Relaxed structures from a DFT study of Ir on Si's site at the perfect 60° dislocation in Si (Fd-3m)

They can include metastable forms and reference structures, such as a clean host or a free molecule. Learned potentials proposed many of the starting structures, and made any amorphous part.

The defect in the dipole's cell (IrSi575, net moment 1 μB), relaxed in r2SCAN:
576
Lattice="18.2425 -18.9558 -1.0481 21.6862 18.9558 0.6063 0 0 15.3992" pbc="T T T"
Si 23.833 -0.392 -0.152
Si 17.634 -2.756 -0.057
Si 25.969 0.463 -0.142
Si 19.807 -16.201 0.002
Si 15.476 -15.433 0.047
Si 22.096 -15.403 0.016
Si 15.483 -3.592 0.006
Si 22.113 -3.554 -0.025
Si 24.322 -2.73 -0.001
Si 15.631 -13.08 0.12
Si 22.267 -13.034 0.066
Si 24.543 -12.271 0.11
Si 17.837 -12.249 0.078
Si 17.888 -9.889 0.099
Si 24.592 -9.875 0.109
Si 20.099 -9.083 0.078
Si 13.502 -6.826 0.137
Si 20.051 -6.719 0.05
Si 26.844 -6.647 0.129
Si 15.644 -5.945 0.082
Si 22.263 -5.921 0.053
Si 11.301 -3.173 0.138
Si 13.542 -9.144 0.162
Si 26.849 -9.075 0.171
Si 29.098 -5.759 0.193
Si 29.1 -3.305 0.151
Si 11.343 -9.874 0.325
Si 31.538 -2.638 0.347
Si 10.894 -0.925 0.329
Si 32.216 -0.327 0.45
Si 9.129 -6.135 0.47
Si 38.787 -0.425 0.509
Si 34.492 0.396 0.512
Si 6.913 -6.771 0.588
Si 9.146 -3.851 0.579
Si 4.989 -2.746 0.747
Si 34.945 2.731 0.7
Si 30.796 3.841 0.82
Si 33.028 6.776 0.854
Si 5.431 -0.41 0.962
Si 7.707 0.31 1.033
Si 1.138 0.41 0.968
Si 30.82 6.132 0.98
Si 8.395 2.62 1.129
Si 28.595 9.882 1.117
Si 29.027 1.021 1.216
Si 10.842 3.289 1.343
Si 10.841 5.742 1.298
Si 26.456 6.818 1.344
Si 13.089 9.058 1.319
Si 26.405 9.136 1.307
Si 24.304 13.062 1.345
Si 17.684 5.912 1.44
Si 24.314 5.941 1.398
Si 13.096 6.632 1.364
Si 19.896 6.708 1.439
Si 19.841 9.071 1.403
Si 15.346 9.858 1.377
Si 22.052 9.875 1.378
Si 22.097 12.235 1.392
Si 15.392 12.252 1.374
Si 17.665 13.018 1.412
Si 24.457 15.416 1.412
Si 15.633 2.727 1.504
Si 28.63 3.302 1.46
Si 17.843 3.547 1.529
Si 17.829 15.387 1.46
Si 20.115 16.187 1.471
Si 22.382 2.767 1.586
Si 24.552 3.599 1.562
Si 13.981 -0.453 1.677
Si 20.559 -0.401 1.746
Si 16.12 0.39 1.672
Si 27.209 -0.267 1.797
Si 22.739 0.421 1.767
Si 18.738 -15.399 1.94
Si 18.765 -3.56 1.884
Si 14.381 -2.803 1.925
Si 20.951 -2.75 1.878
Si 16.495 -16.236 1.963
Si 18.921 -13.038 1.994
Si 21.162 -12.236 1.992
Si 21.218 -9.867 2.003
Si 16.795 -9.093 2.029
Si 23.457 -9.076 2.024
Si 16.741 -6.739 2.008
Si 23.425 -6.693 1.989
Si 18.926 -5.922 1.967
Si 25.66 -5.873 2.03
Si 12.368 -3.9 2.042
Si 25.557 -3.482 1.954
Si 27.8 -2.59 2.011
Si 14.573 -12.257 2.052
Si 14.61 -9.92 2.084
Si 27.974 -9.923 2.114
Si 30.229 -6.622 2.142
Si 12.439 -6.181 2.114
Si 32.519 -5.883 2.246
Si 10.24 -9.149 2.284
Si 32.637 -3.497 2.281
Si 34.983 -2.761 2.345
Si 31.159 0.714 2.264
Si 10.234 -6.851 2.354
Si 35.485 -0.428 2.437
Si 5.865 -5.962 2.541
Si 8.125 -2.949 2.54
Si 37.756 0.381 2.451
Si 5.938 -3.635 2.64
Si 33.964 3.626 2.637
Si 31.776 2.932 2.673
Si 10.846 -0.894 2.774
Si 34.053 5.953 2.752
Si 2.185 -0.4 2.892
Si 4.473 0.405 2.93
Si 29.707 6.866 2.93
Si 8.567 -0.668 2.954
Si 4.945 2.743 2.988
Si 29.701 9.162 3.008
Si 7.294 3.464 3.057
Si 7.416 5.856 3.091
Si 27.608 5.897 3.167
Si 9.707 6.597 3.199
Si 11.963 9.9 3.225
Si 25.316 9.927 3.225
Si 12.153 2.625 3.324
Si 14.29 5.876 3.311
Si 23.203 6.723 3.322
Si 16.485 9.069 3.313
Si 23.142 9.077 3.295
Si 18.724 9.857 3.328
Si 18.774 12.225 3.335
Si 25.348 12.255 3.256
Si 21.015 13.026 3.328
Si 14.402 3.493 3.391
Si 21.018 5.916 3.37
Si 16.525 6.689 3.351
Si 21.189 15.387 3.384
Si 23.433 16.217 3.366
Si 12.692 0.306 3.504
Si 19.012 2.749 3.474
Si 25.853 2.932 3.464
Si 21.198 3.558 3.465
Si 17.23 -0.422 3.638
Si 19.395 0.402 3.638
Si 23.97 -0.346 3.711
Si 26.154 0.556 3.727
Ir 28.034 3.681 3.65
Si 22.128 -3.533 3.822
Si 17.638 -2.766 3.799
Si 24.349 -2.71 3.85
Si 19.807 -16.198 3.852
Si 15.431 -15.431 3.897
Si 22.093 -15.396 3.865
Si 22.265 -13.03 3.914
Si 17.831 -12.25 3.927
Si 17.886 -9.888 3.948
Si 20.1 -9.079 3.926
Si 20.056 -6.71 3.896
Si 15.638 -5.958 3.937
Si 22.272 -5.908 3.9
Si 15.491 -3.602 3.85
Si 11.222 -2.996 3.852
Si 15.618 -13.077 3.96
Si 24.541 -12.268 3.956
Si 24.591 -9.875 3.956
Si 13.53 -9.188 4.04
Si 26.847 -9.077 4.018
Si 13.508 -6.875 4.041
Si 26.839 -6.652 3.976
Si 29.089 -5.764 4.038
Si 29.08 -3.314 3.991
Si 11.321 -9.912 4.176
Si 31.5 -2.644 4.188
Si 32.036 -0.306 4.205
Si 9.135 -6.096 4.308
Si 34.38 0.413 4.324
Si 6.922 -6.758 4.434
Si 9.136 -3.798 4.404
Si 38.798 -0.432 4.359
Si 34.876 2.744 4.55
Si 30.511 3.797 4.465
Si 5.014 -2.748 4.614
Si 32.988 6.732 4.709
Si 1.126 0.416 4.81
Si 30.771 6.074 4.813
Si 5.532 -0.423 4.852
Si 7.877 0.289 4.971
Si 8.43 2.626 4.99
Si 28.602 9.889 4.963
Si 26.461 6.781 5.066
Si 26.416 9.113 5.101
Si 10.858 3.297 5.202
Si 10.848 5.747 5.152
Si 24.313 5.931 5.241
Si 13.1 6.635 5.215
Si 13.09 9.06 5.17
Si 15.346 9.858 5.229
Si 22.053 9.874 5.226
Si 22.1 12.235 5.244
Si 15.393 12.251 5.226
Si 24.31 13.06 5.204
Si 15.621 2.725 5.349
Si 24.511 3.581 5.314
Si 17.68 5.907 5.29
Si 19.894 6.704 5.289
Si 19.841 9.069 5.254
Si 17.666 13.014 5.262
Si 17.832 15.38 5.308
Si 24.473 15.415 5.276
Si 20.115 16.182 5.318
Si 22.35 2.756 5.39
Si 17.839 3.54 5.375
Si 13.848 -0.502 5.498
Si 16.016 0.377 5.505
Si 20.564 -0.41 5.572
Si 22.731 0.413 5.572
Si 18.766 -3.57 5.735
Si 20.95 -2.758 5.726
Si 27.237 -0.341 5.728
Si 28.689 2.724 5.651
Si 16.482 -16.233 5.797
Si 18.73 -15.404 5.785
Si 18.915 -13.043 5.842
Si 21.157 -12.242 5.842
Si 23.414 -6.707 5.839
Si 18.93 -5.929 5.817
Si 12.292 -3.738 5.805
Si 25.539 -3.515 5.808
Si 14.38 -2.811 5.762
Si 14.572 -12.28 5.905
Si 14.616 -9.953 5.942
Si 21.212 -9.873 5.853
Si 16.791 -9.098 5.878
Si 23.451 -9.087 5.873
Si 16.744 -6.742 5.857
Si 12.384 -6.064 5.93
Si 25.649 -5.897 5.881
Si 27.784 -2.657 5.875
Si 27.974 -9.918 5.964
Si 30.228 -6.614 5.991
Si 10.234 -9.15 6.129
Si 32.517 -5.871 6.091
Si 32.637 -3.479 6.121
Si 10.218 -6.846 6.194
Si 34.984 -2.756 6.184
Si 35.451 -0.417 6.24
Si 31.377 0.639 6.233
Si 37.739 0.383 6.278
Si 5.883 -5.959 6.395
Si 8.187 -2.949 6.413
Si 5.983 -3.628 6.504
Si 31.552 2.977 6.466
Si 33.815 3.642 6.454
Si 29.125 0.679 6.631
Si 34.043 5.953 6.605
Si 2.164 -0.396 6.721
Si 4.434 0.416 6.74
Si 4.944 2.748 6.829
Si 29.704 6.831 6.785
Si 8.77 -0.725 6.911
Si 7.295 3.479 6.897
Si 7.416 5.866 6.936
Si 29.697 9.135 6.854
Si 27.504 6.153 7.033
Si 9.707 6.604 7.048
Si 23.151 9.079 7.141
Si 11.963 9.906 7.075
Si 25.342 9.883 7.06
Si 25.371 12.227 7.098
Si 12.157 2.593 7.183
Si 14.4 3.483 7.243
Si 14.286 5.868 7.163
Si 21.027 5.912 7.216
Si 16.522 6.685 7.2
Si 23.212 6.727 7.166
Si 16.483 9.065 7.162
Si 18.721 9.855 7.177
Si 18.771 12.223 7.185
Si 21.01 13.023 7.176
Si 21.181 15.384 7.232
Si 23.417 16.222 7.207
Si 19.018 2.749 7.318
Si 25.531 2.768 7.288
Si 21.208 3.553 7.305
Si 27.534 3.879 7.272
Si 12.757 0.279 7.427
Si 17.228 -0.418 7.452
Si 23.821 -0.412 7.547
Si 19.406 0.4 7.465
Si 17.631 -2.761 7.641
Si 25.961 0.425 7.561
Si 19.808 -16.202 7.696
Si 15.4 -15.43 7.718
Si 22.097 -15.403 7.713
Si 20.045 -6.726 7.749
Si 15.48 -3.597 7.704
Si 22.105 -3.565 7.674
Si 24.313 -2.749 7.699
Si 15.615 -13.083 7.814
Si 22.267 -13.035 7.764
Si 17.826 -12.255 7.774
Si 24.543 -12.272 7.808
Si 17.88 -9.894 7.796
Si 24.591 -9.877 7.808
Si 20.093 -9.09 7.776
Si 13.497 -6.833 7.836
Si 26.841 -6.651 7.828
Si 15.64 -5.951 7.781
Si 22.257 -5.931 7.752
Si 11.299 -3.177 7.837
Si 13.532 -9.153 7.863
Si 26.848 -9.077 7.87
Si 29.095 -5.761 7.895
Si 29.092 -3.307 7.854
Si 11.331 -9.883 8.028
Si 31.537 -2.63 8.047
Si 10.894 -0.929 8.028
Si 9.127 -6.143 8.17
Si 38.785 -0.427 8.203
Si 32.245 -0.323 8.157
Si 34.502 0.401 8.213
Si 6.914 -6.788 8.289
Si 9.144 -3.857 8.279
Si 4.99 -2.747 8.445
Si 34.832 2.753 8.351
Si 30.746 3.831 8.558
Si 33.006 6.766 8.561
Si 5.432 -0.411 8.66
Si 7.708 0.31 8.732
Si 1.137 0.409 8.664
Si 30.792 6.118 8.681
Si 8.398 2.619 8.829
Si 28.597 9.861 8.82
Si 29.048 0.863 9.013
Si 10.845 3.289 9.043
Si 10.842 5.743 8.998
Si 26.442 6.808 9.018
Si 13.089 9.059 9.019
Si 26.4 9.127 8.995
Si 24.308 13.056 9.032
Si 28.635 3.125 9.142
Si 17.684 5.911 9.137
Si 24.299 5.931 9.097
Si 13.097 6.633 9.064
Si 19.897 6.706 9.133
Si 19.843 9.07 9.1
Si 15.345 9.86 9.076
Si 22.054 9.874 9.071
Si 22.099 12.233 9.089
Si 15.391 12.255 9.072
Si 17.665 13.019 9.11
Si 24.46 15.41 9.106
Si 15.634 2.726 9.2
Si 17.845 3.546 9.222
Si 24.455 3.578 9.209
Si 17.829 15.388 9.157
Si 20.115 16.186 9.168
Si 22.308 2.744 9.264
Si 13.981 -0.456 9.375
Si 20.541 -0.415 9.442
Si 16.12 0.388 9.369
Si 27.156 -0.319 9.532
Si 22.716 0.402 9.46
Si 16.469 -16.233 9.625
Si 18.72 -15.401 9.619
Si 18.758 -3.569 9.583
Si 14.38 -2.807 9.624
Si 20.942 -2.763 9.577
Si 18.916 -13.042 9.688
Si 21.157 -12.242 9.688
Si 21.212 -9.874 9.701
Si 16.791 -9.098 9.728
Si 23.451 -9.086 9.722
Si 16.736 -6.744 9.707
Si 23.415 -6.707 9.689
Si 18.921 -5.93 9.666
Si 25.65 -5.893 9.731
Si 12.366 -3.904 9.741
Si 25.538 -3.511 9.657
Si 27.778 -2.626 9.723
Si 14.565 -12.261 9.752
Si 14.606 -9.924 9.783
Si 27.973 -9.923 9.814
Si 30.229 -6.621 9.843
Si 12.435 -6.187 9.814
Si 32.519 -5.88 9.945
Si 10.234 -9.16 9.992
Si 32.638 -3.491 9.98
Si 34.985 -2.758 10.041
Si 31.203 0.693 10.004
Si 10.229 -6.86 10.056
Si 35.496 -0.426 10.136
Si 37.761 0.38 10.147
Si 5.866 -5.965 10.238
Si 8.126 -2.95 10.239
Si 5.939 -3.637 10.338
Si 33.939 3.618 10.347
Si 31.739 2.94 10.423
Si 10.848 -0.894 10.473
Si 34.045 5.947 10.456
Si 2.185 -0.402 10.588
Si 4.473 0.405 10.627
Si 8.568 -0.668 10.653
Si 4.945 2.743 10.685
Si 29.712 6.829 10.659
Si 29.695 9.132 10.719
Si 7.294 3.464 10.755
Si 7.417 5.855 10.79
Si 27.547 6.052 10.935
Si 9.707 6.597 10.899
Si 11.963 9.9 10.926
Si 25.311 9.933 10.914
Si 25.346 12.259 10.948
Si 12.157 2.625 11.025
Si 14.291 5.876 11.01
Si 16.527 6.689 11.049
Si 23.195 6.725 11.021
Si 16.487 9.069 11.01
Si 23.139 9.08 10.992
Si 18.726 9.856 11.025
Si 18.775 12.225 11.032
Si 21.016 13.026 11.025
Si 14.408 3.494 11.091
Si 27.633 3.732 11.139
Si 21.011 5.916 11.068
Si 21.189 15.387 11.081
Si 23.434 16.213 11.06
Si 12.694 0.306 11.203
Si 18.999 2.748 11.176
Si 25.554 2.794 11.157
Si 21.18 3.558 11.169
Si 17.227 -0.423 11.338
Si 19.39 0.401 11.338
Si 23.916 -0.393 11.416
Si 26.077 0.486 11.446
Si 19.797 -16.198 11.537
Si 22.11 -3.556 11.524
Si 17.638 -2.766 11.499
Si 15.458 -15.432 11.58
Si 22.086 -15.396 11.557
Si 22.263 -13.031 11.612
Si 17.834 -12.252 11.623
Si 17.885 -9.891 11.646
Si 20.098 -9.086 11.625
Si 20.049 -6.72 11.596
Si 15.641 -5.955 11.637
Si 22.262 -5.924 11.6
Si 15.491 -3.6 11.55
Si 11.223 -2.995 11.551
Si 24.325 -2.741 11.552
Si 15.624 -13.077 11.655
Si 24.539 -12.269 11.655
Si 24.589 -9.876 11.656
Si 13.542 -9.179 11.742
Si 26.846 -9.079 11.719
Si 13.512 -6.869 11.741
Si 26.838 -6.654 11.678
Si 29.09 -5.766 11.741
Si 29.08 -3.316 11.699
Si 11.336 -9.901 11.883
Si 31.506 -2.646 11.893
Si 32.068 -0.313 11.94
Si 9.137 -6.093 12.008
Si 34.406 0.406 12.033
Si 6.924 -6.754 12.133
Si 9.137 -3.795 12.103
Si 38.8 -0.43 12.058
Si 34.919 2.733 12.234
Si 5.013 -2.746 12.31
Si 30.792 3.79 12.434
Si 33.011 6.746 12.419
Si 5.531 -0.421 12.55
Si 1.127 0.414 12.508
Si 30.798 6.088 12.546
Si 7.876 0.29 12.669
Si 8.429 2.626 12.69
Si 28.6 9.894 12.669
Si 26.422 6.867 12.82
Si 26.394 9.174 12.82
Si 10.859 3.297 12.901
Si 10.848 5.747 12.852
Si 24.298 5.945 12.946
Si 13.101 6.634 12.915
Si 13.091 9.059 12.869
Si 15.348 9.858 12.927
Si 22.053 9.876 12.927
Si 22.099 12.237 12.943
Si 15.394 12.251 12.923
Si 24.309 13.06 12.902
Si 17.681 5.908 12.991
Si 19.893 6.705 12.991
Si 19.841 9.07 12.954
Si 17.668 13.015 12.96
Si 17.834 15.382 13.006
Si 24.473 15.416 12.973
Si 20.116 16.184 13.015
Si 15.626 2.727 13.054
Si 22.309 2.757 13.111
Si 28.721 3.018 13.084
Si 17.845 3.541 13.085
Si 24.454 3.592 13.067
Si 13.85 -0.499 13.199
Si 16.018 0.379 13.207
Si 20.554 -0.412 13.276
Si 22.715 0.413 13.282
Si 18.765 -3.569 13.437
Si 20.947 -2.759 13.428
Si 27.252 -0.304 13.434
Si 16.499 -16.234 13.493
Si 18.741 -15.404 13.481
Si 18.918 -13.042 13.541
Si 21.159 -12.241 13.541
Si 23.417 -6.703 13.54
Si 18.931 -5.928 13.518
Si 12.296 -3.732 13.505
Si 25.546 -3.502 13.509
Si 14.383 -2.807 13.462
Si 14.594 -12.271 13.606
Si 14.629 -9.946 13.643
Si 21.214 -9.872 13.553
Si 16.8 -9.093 13.579
Si 23.454 -9.084 13.573
Si 16.748 -6.738 13.558
Si 12.389 -6.057 13.63
Si 25.653 -5.887 13.582
Si 27.793 -2.628 13.578
Si 27.974 -9.919 13.664
Si 30.23 -6.617 13.691
Si 10.241 -9.137 13.83
Si 32.52 -5.877 13.791
Si 32.641 -3.487 13.823
Si 10.223 -6.836 13.894
Si 34.986 -2.759 13.885
Si 35.462 -0.422 13.95
Si 31.356 0.662 13.939
Si 37.748 0.383 13.981
Si 5.881 -5.951 14.093
Si 8.187 -2.946 14.112
Si 5.982 -3.622 14.202
Si 29.081 0.928 14.163
Si 34.008 3.628 14.204
Si 31.826 2.944 14.283
Si 34.076 5.954 14.309
Si 2.163 -0.395 14.422
Si 4.432 0.416 14.439
Si 4.936 2.749 14.526
Si 29.708 6.854 14.5
Si 8.77 -0.722 14.61
Si 7.29 3.479 14.595
Si 7.414 5.866 14.636
Si 29.704 9.154 14.559
Si 27.497 6.198 14.75
Si 9.706 6.603 14.747
Si 23.147 9.085 14.846
Si 11.964 9.903 14.775
Si 25.33 9.909 14.784
Si 25.364 12.247 14.809
Si 12.156 2.595 14.883
Si 14.4 3.484 14.945
Si 27.586 3.924 14.893
Si 14.287 5.869 14.863
Si 21.024 5.916 14.922
Si 16.522 6.685 14.901
Si 23.206 6.732 14.877
Si 16.483 9.066 14.861
Si 18.721 9.856 14.877
Si 18.771 12.224 14.884
Si 21.01 13.025 14.877
Si 21.18 15.386 14.932
Si 23.417 16.221 14.907
Si 19.026 2.753 15.036
Si 25.577 2.817 14.998
Si 21.218 3.559 15.039
Si 12.757 0.281 15.127
Si 17.23 -0.414 15.156
Si 19.408 0.404 15.173
